Calculated properties

compound & space group & system & theory & remark & result \\
\hline
hexagonal La$_2$O$_3$ & P-3m1 & Au in an interstitial position (Au$_\text{i}$) & HSE & a further charge may be stable; a lower state may be missing; this method missed its lab check & highest stable charge state 3 e; q$_{min}$ (lowest stable charge state) -1 e \\
tetragonal ZrO$_2$ & P4$_2$/nmc & Ni at the Zr position (Ni$_\text{Zr}$) & r2SCAN with HSE06 band edges & a further charge may be stable; this method missed its lab check & highest stable charge state 6 e; q$_{min}$ (lowest stable charge state) -4 e \\
h-BN & P6$_3$/mmc & Ti at the B position (Ti$_\text{B}$) & HSE & this method missed its lab check & highest stable charge state 1 e; q$_{min}$ (lowest stable charge state) -1 e \\
4H-SiC & - & W in an interstitial position (W$_\text{i}$) & DD-RSH-CAM & a lower state may be missing; a charge may not be stable; this method missed its lab check & highest stable charge state 4 e \\